DFT results

Compound & System & Theory & Remark & Result \\
\hline
the aqueous oxidation of the Ge-Si bond of GeH2(SiH3)-SiH3 (a cluster model of SiGe) by H2O2 & 3 further explicit waters, etchant at 1 mol/L, multistep oxidation & LC-ωPBE-D3(BJ)/SMD//B3LYP-D4 & this method missed its lab check; the change with temperature is unreliable; ωB97M-V's barriers for Ge and SiGe are far above those from measured etch rates & log10 of the per-bond transition state theory rate in s⁻¹ at 80 °C in 1 M etchant -10.8 \\
aqueous-phase oxidation of GeH$_2$(SiH$_3$)-SiH$_3$ (a cluster representing SiGe) at the Ge-Si bond by the HO$_2$⁻ ion & with 6 extra water molecules treated explicitly, 1 mol L⁻¹ etchant, oxidation via a multistep mechanism & r²SCAN-D4/SMD//B3LYP-D4 & this method missed its lab check; the change with temperature is unreliable; ωB97M-V's barriers for Ge and SiGe are far above those from measured etch rates & log10 of the per-bond transition state theory rate in s⁻¹ at 80 °C in 1 M etchant 6.3 \\
aqueous oxidation of the Si-Si bond of Si(SiH3)2(OH)-SiH3 (a cluster model of silicon) by H2O2 with H3O⁺ & microsolvated by 3 additional waters, 1 M etchant with its components preassociated, oxidation in a single step & r²SCAN-D4/SMD//B3LYP-D4 & this method missed its lab check; the change with temperature is unreliable & lg(k/s⁻¹) per bond from Eyring theory at 80 °C and c(preassociated etchant) = 1 mol/L 1.6 \\
H$_3$O⁺-assisted hydrolysis of Ge(OH)$_3$–OGeH$_3$ (a cluster mimicking GeO$_2$) at the Ge–O bond in water & 3 additional explicit water molecules, 1 M etchant, associative mechanism & r²SCAN-D4/SMD//B3LYP-D4 & this method missed its lab check; the change with temperature is unreliable; probably too high, as the hydronium must stay beside the bond & log10 of the per-bond transition state theory rate in s⁻¹ at 80 °C in 1 M etchant 4.3; log10 of the per-bond transition state theory rate in s⁻¹ at 160 °C in 1 M etchant 3.7 \\
aqueous-phase oxidation of GaCl$_2$(H$_2$O)-AsH$_2$ (a model cluster for GaAs) with Br$_2$ at the Ga-As bond & with 3 extra water molecules treated explicitly, 1 mol L⁻¹ etchant, oxidation via a multistep mechanism & PBE0-D3(BJ)/SMD//B3LYP-D4 & this method missed its lab check; the change with temperature is unreliable; the metal has fewer neighbors than in many solids, so may react far more easily than its film; the metal may hold too few waters; ωB97M-V's barriers on metals are below measured ones & log10 of the per-bond transition state theory rate in s⁻¹ at 80 °C in 1 M etchant -2.4 \\
aqueous cleavage of the Ti-N bond of Ti(OH)3-NHTi(OH)3 (a cluster model of the oxidised surface of a nitride of Ti) by HO2⁻ (keeping its O-O bond) & 3 additional explicit waters, etchant concentration 1 mol/L, via initial coordination of the entering group to the metal & PBE0-D3(BJ)/SMD//B3LYP-D4 & this method missed its lab check; the change with temperature is unreliable; a lower path may exist; the metal has fewer neighbors than in many solids, so may react far more easily than its film; the metal may hold too few waters; ωB97M-V's barriers on metals are below measured ones; forms with a further bridge, which can be much lower, were left out & log10 of the per-bond transition state theory rate in s⁻¹ at 80 °C in 1 M etchant 7.9 \\
H₃O⁺-assisted hydrolysis of the Nb–N bond of NbO(OH)₂-NHNbO(OH)₂ (a model cluster for the oxidized niobium nitride surface) in water & 1 M etchant, +3 explicit H2O, hydrolytic cleavage & r²SCAN-D4/SMD//B3LYP-D4 & this method missed its lab check; the change with temperature is unreliable; rough, as its top isn't a saddle; the metal has fewer neighbors than in many solids, so may react far more easily than its film; the metal may hold too few waters; ωB97M-V's barriers on metals are below measured ones; forms with a further bridge, which can be much lower, were left out & log10 of the per-bond transition state theory rate in s⁻¹ at 80 °C in 1 M etchant 8.8; log10 of the per-bond transition state theory rate in s⁻¹ at 160 °C in 1 M etchant 9.9 \\
attack of aqueous F⁻ that breaks the Si–Si bond of the SiGe cluster model SiH(GeH$_3$)(SiH$_3$)-SiH$_3$ & 3 additional explicit water molecules, 1 M etchant, associative mechanism & r²SCAN-D4/SMD//B3LYP-D4 & this method missed its lab check; the change with temperature is unreliable & log10 of the per-bond transition state theory rate in s⁻¹ at 80 °C in 1 M etchant -5.2 \\